Formula & Symmetry & Case & Functional & Computed smallest valence-to-conduction band gap at the same k-point [eV] \\
\hline
trilithium arsenide (Li3As) & P6_3/mmc & (0001) slab, d_slab = 15.6 Å & GW (G₀W₀@r2SCAN) & 2.550 \\